## a-SiO2 with 4.1 Si-CH3 groups/nm², etch step (*O)3Si(CH3) + HCl(g) → (*O)3SiCl + CH4(g) (HCl replacing CH3), at the Si that starts bonded to O at 1.62, O at 1.64, O at 1.67 and C at 1.85 Å, whose 1.85 Å bond breaks, 1.45 nm² cell
HSE06-D3(BJ)//r2SCAN+rVV10 with a ωB97M-V cluster correction results
remark: r2SCAN+rVV10 missed its lab check on barriers; may include the release of crowding strain; one patch of a glass that a learned potential made; one site of one small amorphous model
forward barrier from the adsorbed state: 2.12 eV
E(TS) − E(separated reactants): 1.82 eV
activation energy of the reverse reaction starting from the adsorbed products: 3.07 eV

## amorphous Al2O3 with 7.2 F per nm², reaction aniline → NHPh* + H* (by N-H scission), 1.11 nm² cell
rev-vdW-DF2//r2SCAN+rVV10 results
remark: r2SCAN+rVV10 missed its lab check on barriers; includes a rearrangement of the surface; one patch of a glass that a learned potential made; the slab has a lower form
activation energy Ea referenced to the adsorbed state: 1.79 eV

## otherwise H-covered Si(001)-2×1, reaction Cl* + H* → HCl(g) (recombinative desorption) with one atom from each of two neighbouring top atoms that aren't dimerised (SiH-Cl and GeH-H), 2.36 nm² cell
ωB97M-V//r2SCAN+rVV10 results
remark: r2SCAN+rVV10 missed its lab check on barriers; a lower path may exist
activation energy: 2.25 eV
reverse reaction barrier relative to the adsorbed product state: 1.55 eV

## clean (-111)-oriented slab of monoclinic HfO2, etch step *HfF + HF(g) → *HfF-F + H (on 1 O) (HF splitting its H-F bond; once the site has reacted with 1 HF), 1.31 nm² cell
HSE06-D3(BJ)//r2SCAN+rVV10 results
remark: not checked against measurements; a higher saddle may lie on the way; the saddle covers only a later part of the step
transition-state energy relative to the initial state of the path: 0.12 eV
energy of the transition state relative to the isolated reactants: -1.32 eV